First-principles data

hydroxylated alpha-phase Al₂O₃ (0001) with 15.3 × 10¹⁴ bridging OH groups per cm², F atom (bonded to B; accepting 2 H bonds from O; one of 3 alike) of intact adsorbed BF3, at a coverage of 0.73/nm² by HSE06 ΔSCF on r2SCAN+rVV10 geometries (remark: its lab check passed, but had no case like this) → F 1s core-electron binding energy (CEBE) from the adsorbate-free substrate's vacuum level on a scale anchored to one measured line 690.50 eV
clean (110) surface of tungsten, reaction [C4H9N]H* + HfCl4 → [C4H9N]HfCl3* + HCl at a full inhibitor layer of butylamine (bound by BuNH2 → C4H10N* + ½ H2; 6.1 per nm²), less one molecule per cell,, 10 Pa gas pressure, 1.48 nm² cell by transition-state theory on optB88-vdW//r2SCAN+rVV10 (remark: not checked against measurements; from a constrained structure, not a true saddle; the top may be a constrained point on the way into the layer; with estimated vibrations) → Arrhenius activation energy for reaction from the adsorbed state (250 °C) 2.25 eV, log10 of the first-order rate constant for reaction of the adsorbed species, in s⁻¹, at 250 °C -9.5, base-10 logarithm of the reactive sticking coefficient, 250 °C -23.8
Cl at the Σ17 (410)[001] symmetric tilt grain boundary in fcc Cu, substitutional at Cu site, 3.79 solute atoms/nm² by r2SCAN + Landauer transport (remark: this method missed its lab check on pure metals' clean boundaries; the solute changed the boundary's structure; may not be converged) → ΔγGB (specific resistance change from the clean GB) 0.588 fΩ m², ASR (area-specific resistance) 0.717 fΩ m², average reflection probability R 44.9 %, areal Landauer conductance 0.6259 ×10¹⁵ S/m²
InGaZnO₄ in a low-density amorphous state at 5.24 g/cm³, Ga atom (bonded to 4 O; 3.36 Å from the defect) at an O vacancy holding two H (charge +2; as one H on metal and a hydroxyl; the missing O was bonded to 2 Ga and 1 Zn; nearest metals Ga at 1.8 Å, Zn at 2.0 Å, Ga at 2.7 Å, Zn at 3.1 Å and Zn at 3.6 Å) by HSE06 on r2SCAN geometries (remark: such values missed their lab check; a learned potential made the glass; the sign means little, as η is near 1) → C_Q(⁷¹Ga) 19.2 MHz
Al₃Zr₄ (P6/mmm), at the r2SCAN equilibrium geometry by HSE06 + Boltzmann transport with a constant mean free path (remark: the same calculation in r2SCAN missed its lab check; may not be converged) → 295 K Hall concentration (unsigned, from the mean Hall coefficient) 3.32 ×10²² cm⁻³, Hall mobility per nanometre of carrier mean free path (T = 295 K) 0.975 cm² V⁻¹ s⁻¹
α-quartz SiO₂ (P3₂21), V_Si-Zr_Si complex, charge -1, spin 1/2, about C1 symmetry, nucleus: Zr with 6 O at 1.96 to 2.42 Å, part of the defect, 2.42 Å from the atom with the most spin by PBEsol on HSE06 geometries (remark: the isotropic part lacks core polarization) → Zr-91 spin-dipolar hyperfine constant A_dip (A∥ = A_iso + 2A_dip) 0.28 MHz
CO adsorbed on the Si-terminated (101̄1) surface of hexagonal MoSi₂ by RPBE//rev-vdW-DF2 (remark: the same calculation in rev-vdW-DF2 missed its lab check on binding energies) → ΔG of adsorption at 200 °C and a pressure of 10 Pa, harmonic adsorbate model 0.21 eV, ΔG of adsorption at 300 °C and a pressure of 10 Pa, harmonic adsorbate model 0.44 eV, ΔG of adsorption at 400 °C and a pressure of 10 Pa, harmonic adsorbate model 0.67 eV
O-vacancy defect near the interface of an amorphous HfO₂ film on amorphous InGaZnO₄, at a depth of 0.7 Å in amorphous InGaZnO₄ from interface 1, with 1 Hf, 1 In and 1 Zn nearest neighbors by HSE06 (remark: one site in one model; one charge is only metastable; the glass itself may hold the carrier; a nearby site is lower; a lower state of another sort isn't counted; a lower structure may be missing; this method missed its lab check) → defect level (+2/+1) above EV of a-InGaZnO₄ 2.77 eV, (+2/+1) charge transition level below the CBM of amorphous InGaZnO₄ -0.15 eV, defect level (+2/+1) above EV of a-HfO₂ 2.51 eV, (+2/+1) charge transition level below the CBM of amorphous HfO₂ 3.04 eV
Hf adatom on a free-standing 1H-WSe₂ monolayer with a V_Se2 column vacancy (top and bottom Se of the same column missing) by r2SCAN+rVV10 (remark: not checked against measurements; leaving the opening costs more) → energy barrier for passing through the monolayer from the landing site 3.08 eV
monoclinic (P21/c) Hf0.5Zr0.5O2 with Ti on 6.25% of the cation sites, clamped to the polar phase's (111) plane at +3% biaxial strain, in its own lowest orientation, one quasi-random Hf15Zr15Ti2O64 cell by HSE06 on r2SCAN+rVV10 geometries (remark: not checked against measurements) → relative energy (polar Pca2_1 film = 0) -34.8 meV per formula unit
GeSi3 (P-4m2), Fe on Si's site, an ordered alloy, on the 2g site with 2 Si + 2 Ge neighbours at a mean 2.38 Å by DD-RSH-CAM (remark: a further charge may be stable; this method missed its lab check) → most positive stable charge state 0.00 e, lowest thermodynamically stable charge state -1 e
otherwise H-terminated Si(110), reaction H2Se(g) → SeH* + H* (dissociative adsorption) at two bonded surface atoms (bare Si and bare Si), periodic surface cell, 1.25 nm² by RPBE//r2SCAN+rVV10 (remark: not checked against measurements) → E_ads of the unreacted molecule (negative = bound) -0.25 eV, reaction energy relative to the separated reactants -2.15 eV